First-principles data

compound & symmetry & functional & result \\
\hline
Al4In2PAs5 & P3m1, #156 & WC & calculated Eg 0.00 eV \\
In2NSe & R-3m & PET-OMat-S (machine-learned potential) & minimum optical phonon frequency ω_min at the Γ point (imaginary modes negative) 86.65 cm-1 \\